Computed values

LAK on r²SCAN geometries run on InGaZnO4 in the amorphous state, In atom (bonded to 5 O; 2.06 Å from the defect) at an O vacancy (charge +2; the missing O was bonded to 1 In, 1 Ga and 1 Zn; nearest metals In at 2.1 Å, Ga at 2.3 Å, Zn at 2.4 Å, In at 3.0 Å and In at 3.4 Å) (remark: such values missed their lab check, which had only other elements; a learned potential made the glass) finished: indium-115 quadrupolar coupling C_Q = -75 MHz